MoO2F2 (Cmcm) by DFT-HSE06 -> theoretical E<sub>g</sub> (monolayer) 4.30 eV
monoclinic Ga<sub>2</sub>O<sub>3</sub>, Li dopant on a Ga site adjacent to an Al dopant on a Ga site by DFT-HSE06 -> E<sub>bind</sub> (Fermi level at the host's own trapped hole's level, positive means attraction) 0.06 eV, E<sub>bind</sub> (Fermi energy at mid-gap, positive means attraction) 0.03 eV, E<sub>bind</sub> (Fermi energy at the conduction band edge, positive means attraction) 0.03 eV, E<sub>bind</sub> (neutral pair from neutral constituents, positive means attraction) -0.01 eV